First-principles data

DD-PBE0 on HSE06 geometries predicts that chromium on the gallium site (CrGa) in GaAs (charge -1, spin 2, about Cs symmetry, nucleus: Cr with 4 As at 2.48 to 2.51 Å, part of the defect and with the most spin) (remark: not checked against measurements; rough, as it's sensitive to the k-mesh) has an eQV_zz/h at the ⁵³Cr nucleus of 16.5 MHz.